Simulation summary

compound, symmetry, theory, remark, formation energy [eV/atom]
Y3InC, Pm-3m, PBE, -, -0.6
Sr₂CuWO₆, "Fm3̄m, cubic", AM05, doubtful: it includes the strain energy of another functional's geometry, -2.3
TiTaW₂, "Cmm2, orthorhombic", r2SCAN, -, 0.0
AuO2, Cmcm, PBE+D3(BJ), doubtful, 0.3
CdCrB₃O₇, "Cmme, orthorhombic", PBE+U, -, -2.5
Al₃BP₄, "P4̄3m, cubic", PBE+D3(BJ), doubtful: it includes the strain energy of another functional's geometry, -0.4
Ga₄AsSb₃, "Amm2, orthorhombic", PET-OMAD-S (machine-learned potential), -, -0.2
Ge₃Br₂I₄, "P3̄m1, trigonal", optB88-vdW, -, -0.8
MoTiS₄, "P6̄m2, hexagonal", LDA, doubtful: it includes the strain energy of another functional's geometry, -1.3
K2PbClF6, Fm-3m, LDA, doubtful: it includes the strain energy of another functional's geometry, -2.0
Ti3W3Sb2, R32, r2SCAN, -, -0.2
ZrW₂TiSi₄, "Pmm2, orthorhombic", LDA, -, -0.3
PbHfO₃, "Amm2, orthorhombic", PBE, -, -2.6
AgSbOTe, P3m1, PBEsol, -, -0.2
Cs₂Li₄Fe₂O₅, "P2₁/c, monoclinic", PBE+U, -, -1.7
HfWO₄, "Pc, monoclinic", PBE, -, -2.5